a-InGaZnO4 at a low density of 5.53 g/cm³, Zn atom (bonded to 4 O; 2.47 Å from the defect) at an O vacancy holding one H (charge -1; as H on metal; the missing O was bonded to 1 In and 2 Zn; nearest metals Zn at 1.2 Å, In at 1.9 Å, Zn at 2.1 Å, Ga at 3.1 Å and Zn at 3.7 Å)
functional: HSE06 on r2SCAN geometries
remark: such values missed their lab check; a learned potential made the glass; metals trap two of the electrons, and in HSE06 such forms are almost never as stable as charge +1; includes a lasting rearrangement of the glass
⁶⁷Zn quadrupolar coupling constant C_Q: 35.9 MHz